Task: estimate the PBE0@PBE result for an ultrathin sheet of Pb₂SSe (remark: doubtful).
Answer: electron affinity 2.60 eV

Task: estimate the HSE06@PBE result for a sheet of TeI.
Answer: electron affinity 4.32 eV